* Ti$_{2}$BP in P6$_{3}$/mmc: r2SCAN E$_{form}$ -0.93 eV/atom
* Li$_{6}$TeS$_{2}$ in Immm: an optimally tuned hybrid (PBE-based, with a spin-orbit correction) theoretical lowest direct band gap minus fundamental band gap from the optimally tuned hybrid 0.00 eV
* Cs2RbCuWTeS4 in P21/m: r2SCAN+rVV10 weighted surface energy of the Wulff shape 0.22 J m-2, area fraction of the dominant facet family in the Wulff shape 23 %, flatness of the equilibrium crystal habit 1.12, elongation ratio of the Wulff shape 1.23, ECS sphericity 0.89, formation energy of a 5-nanometer particle -0.946 eV/atom
* LiCa4LaMg2S8 in C2/m: r2SCAN hydrogenic donor binding energy 41.2 meV, hydrogenic donor radius 11.5 Å, static permittivity ε$_{s}$ in the screened Coulomb potential of a point charge 15.1
* Na$_{3}$LiCd$_{4}$Al$_{4}$P$_{8}$ in P1: r2SCAN total magnetic moment per atom 0.00 μB per atom
* BiZnAsO$_{6}$ in P-31c, neutral missing Zn atom: r2SCAN total magnetic moment difference (cell with one vacancy minus perfect cell) 0.00 Bohr magnetons
* BaIn$_{3}$NbMo$_{11}$S$_{12}$ in Pm: r2SCAN+rVV10 shear modulus of elasticity 27 GPa, Young's modulus 70 GPa
* Co$_{7}$AuAs$_{16}$O$_{48}$ in C2/m: HSE06 atomic volume 10.1 Å3/atom
* BaLu4Sn4Se in Pmmn, (001) surface: r2SCAN+rVV10 work function Φ 1.64 eV
* (130) Gd$_{3}$SiON$_{3}$H$_{2}$ surface in Cmc2$_{1}$: r2SCAN specific surface energy 1.05 J m-2
* (0001) Zr$_{2}$In$_{2}$C surface in P-3m1: r2SCAN work function Φ 4.11 eV
* HfPSe in P4/nmm: r2SCAN total magnetic moment per atom 0.00 μB per atom
* VSbO$_{4}$ in P2$_{1}$/c: r2SCAN+rVV10 total magnetic moment per atom 0.00 μB per atom
* AlTiNbO$_{6}$ in I4: PBEsol theoretical density 3.82 g/cm3, decomposition energy (negative if stable) 100 meV per atom
* W$_{2}$AlGeSi$_{2}$ in P4mm: r2SCAN total magnetic moment per atom 0.00 μB per atom
* KAuO in I4/mmm: HSE06 theoretical E$_{g}$ (direct) 3.03 eV, theoretical energy gap including spin-orbit interaction 2.62 eV
* NaB$_{9}$As$_{2}$P$_{8}$ in C222: r2SCAN theoretical density 3.32 g/cm3, decomposition energy (negative if stable) 32 meV per atom, cohesive energy of the solid 4.90 eV/atom
* Cs$_{2}$Li$_{2}$SeS in C2/m: HSE06 atomic volume 33.7 Å3/atom
* Ba$_{2}$Pt$_{4}$CuSb$_{3}$ in C2: r2SCAN theoretical energy gap 0.00 eV
* CdZnSi2As4 in I-42m: HSEsol theoretical energy gap 0.60 eV
* cristobalite-type BAsO4 in I-4, (100) surface: r2SCAN cation-site H$_{2}$O adsorption energy -0.97 eV
* Na$_{3}$Mo$_{3}$Sb$_{2}$As in P2$_{1}$/m, spin-paired calculation: r2SCAN+rVV10 E$_{form}$ -0.26 eV/atom
* LaHfO$_{3}$F in Cc: r2SCAN shear modulus of elasticity 63 GPa, Young's modulus 164 GPa
* KTaSe2 in P63/mmc: r2SCAN+rVV10 theoretical density 7.04 g/cm3, decomposition energy (negative if stable) 62 meV per atom, cohesive energy of the solid 4.73 eV/atom